{"formula": "CsCl-type CoSi", "sg": "No. 221", "xc": "DFT-LDA", "remark": "doubtful: the cell is unstable against strain in DFT", "Voigt–Reuss–Hill shear modulus [GPa]": 30.86, "polycrystalline Young's modulus (Hill) [GPa]": 88.81, "elastic stiffness coefficient c11 [GPa]": 247.7, "elastic stiffness coefficient c12 [GPa]": 238.9, "elastic stiffness coefficient c44 [GPa]": 82.99, "Hill-averaged Poisson ratio": 0.439}